Within B3LYP-D4/C-PCM with 12 explicit outer waters, aqueous [Au(H2O)4]³⁺ (square planar, singlet) is found to have a d$_{avg}$(Au–OH₂) of 2.001 angstrom, a mean number of solute–H···OH₂ hydrogen bonds to the outer waters of 8 and a mean number of hydrogen bonds donated to the solute by outer-shell water molecules of 0.7.